Simulation summary

configuration 611358 of 3 Ge on Si(001) by r²SCAN => energy relative to the starting structure 0.08 eV
Zn<sub>2</sub>GaSe<sub>3</sub>Br in Pm, No. 6 by HSE06 => calculated smallest direct gap 2.41 eV